- SnAu2F8 (P-1), sheet, thickness of 2 layers: HISS mean electron effective mass 2.57 electron masses
- (11-20)-oriented ordered Cd0.6Hg0.2Zn0.2S surface (R3m), 6.1 Å thick film: PBEsol+D3 ionization potential 5.7 eV
- NaPSe3 (C2/m), (010) surface, 15.3 Å film: SevenNet-0 (machine-learned potential) surface energy 0.1 J/m²
- ordered MoS0.5Te1.5 (P-6m2): HSE calculated gap between filled and empty levels 0.000 eV
- (11-20)-oriented LiMgH3 surface (R-3), 9.9 Å thick film: HSE calculated band gap 4.3 eV
- BaSrSi (Pnma), Y substitutional on Ba, on 1 of 8 sublattice sites: HSE (remark: doubtful: the moment doesn't fit the electron count, so bands are partly filled on this k-mesh) calculated gap between filled and empty levels 0.000 eV, net spin moment of the cell 0.750 μB, largest spin moment on one atom 0.122 μB
- ZrRh5In4 (P4/mmm): r²SCAN density of states within about 0.2 eV of the Fermi level 0.429 states/eV per atom
- Ca2GeO4 (Fddd): optB86b-vdW formation energy -2.8 eV per atom
- In3Al2N3As2 (Cm): GAM density of states within about 0.4 eV of the Fermi level 0.053 states/eV per atom
- ordered Pb4Se1.5S1.5 (C2/m): GGA-PBEsol density 8.590 g/cm³, mean distance to the nearest neighbour 2.927 Å, lattice constant a 27.30 Å, lattice constant b 4.012 Å, lattice constant c 7.049 Å, β of the conventional cell 94.39 °
- CsVCl6 (C2/m): r²SCAN (remark: doubtful) mean electron effective mass 2.54 electron masses
- TaFePt2 (I4/mmm): GGA-PBEsol longitudinal speed of sound in a polycrystal 4.945 km/s, transverse speed of sound in a polycrystal 2.701 km/s, elastic Debye temperature 368.1 K